- amorphous InGaZnO₄ with 6.9 OH/nm², band of the O-H stretch of weakly hydrogen-bonded OH bonded to two Zn (the higher in wavenumber of 2 such; one mode per cell) at the reacting site before the step O-MoO2Cl* + H2O → O-MoO2(OH)* + HCl (earlier: MoO2Cl2 binds at O-H and loses Cl as HCl), simulation cell of 1.2 nm²: rev-vdW-DF2 (remark: one small patch, and a learned potential made the glass) mean length of the stretching bonds 0.976 Å
- α-cristobalite SiO₂(101) slab bearing 4.9 single silanols (≡Si-OH) per square nanometer of surface, band of the Si-O stretch of OH bonded to Si (mixed with the bend of OH bonded to Si; the lower in wavenumber of 2 such; 2 modes per cell) at the reacting site after the step O-H* + SiMe3(OEt) → O-SiMe2(OEt)* + CH4, simulation cell of 1.6 nm²: rev-vdW-DF2 (remark: the product may have lower forms) mean length of the stretching bonds 1.638 Å